PBEsol ΔSCF on r2SCAN+rVV10 geometries run on hydroxylated (0001) surface of wurtzite ZnO with 5.6 bridging OH groups per nm², N atom (bonded to 2 C and Hf; one of 2 alike) of intact adsorbed HfCp(NMe2)3, θ = 0.92 nm⁻² (remark: not checked against measurements; the slab has an unscreened polarization field; partly dissociated, with a bond stretched by over 18%; a bond of the surface opens) finished: core-level N 1s binding-energy shift (relative to N bonded to 2 C and Hf in gaseous HfCp(NMe2)3, a mean over 3 such atoms) = -2.84 eV